Simulation summary

Within MACE-MPA-0 (machine-learned potential), RuIr2Ag (P3m1) is found to have an E_f of 0.2 eV atom⁻¹.
Within LDA, InGaSb2 (P3m1) is found to have an E_f of -0.1 eV atom⁻¹.
Within HSE06, YAgTe2 (P-3m1) is found to have an E_f of -1.1 eV atom⁻¹.
Ta7WN8 (P-3m1) was studied in PBEsol, where its E_f equals -1.0 eV atom⁻¹.
Within optB88-vdW, tetragonal PtMgCaGe2 (I-4m2) is found to have an E_f of -0.7 eV atom⁻¹.
SrZn2Cl2F4 (Cm) was studied in r²SCAN+D4, where its E_f equals -2.7 eV atom⁻¹.
Within TPSS, hexagonal W6Ge2P (P-62m) (remark: doubtful: it includes the strain energy of another functional's geometry) is found to have an E_f of 0.1 eV atom⁻¹.
Within PET-OMAD-S (machine-learned potential), CsSnH (Ama2) is found to have an E_f of -0.3 eV atom⁻¹.
Within PET-OMat-S (machine-learned potential), CdYAuGa (F-43m) is found to have an E_f of -0.5 eV atom⁻¹.
Within HSE06, Ca2La4Sn2AsN (I4/mmm) is found to have an E_f of -0.9 eV atom⁻¹.
Within PBEsol, tetragonal BaLi2AsP (I4mm) is found to have an E_f of -0.9 eV atom⁻¹.
tetragonal AlAgCu2S4 (I-42m) was studied in r2SCAN, where its E_f equals -0.6 eV atom⁻¹.